DFT (r2SCAN) gives GaSr$_6$Zn [I4/mmm, no. 139] a modulus of the gallium nuclear quadrupole coupling e²Qq/h of 3.90 MHz and a frequency of the uppermost Ga NQR line of 1.95 MHz.